{"formula": "CTe₂", "sg": "R3̄c, rhombohedral", "xc": "rVV10", "E_form [eV/atom]": 1.09}
{"formula": "Al₂B₂P₃Sb", "sg": "R3m, rhombohedral", "xc": "DFT-LDA", "remark": "doubtful: it includes the strain energy of another functional's geometry", "E_form [eV/atom]": -0.17}
{"formula": "double perovskite Ba₂O₆SbY", "xc": "r²SCAN", "E_form [eV/atom]": -3.02}
{"formula": "HgPb₃S₃Se", "sg": "R3m, rhombohedral", "xc": "GGA-PBEsol", "E_form [eV/atom]": -0.41}
{"formula": "CoMnSi₂Ti", "sg": "I4̄m2, tetragonal", "xc": "HSE", "remark": "doubtful: it includes the strain energy of another functional's geometry", "E_form [eV/atom]": -0.33}
{"formula": "ordered HgS₀.₅Se₀.₅", "sg": "P3m1, trigonal", "xc": "DFT-LDA", "remark": "doubtful: it includes the strain energy of another functional's geometry", "E_form [eV/atom]": -0.19}
{"formula": "TiNbNi2Al4", "sg": "Pmm2", "xc": "GGA-PBEsol", "E_form [eV/atom]": -0.36}
{"formula": "CaO₆Sn₃Zn₂", "sg": "Cmm2, orthorhombic", "xc": "rev-vdW-DF2", "E_form [eV/atom]": -1.55}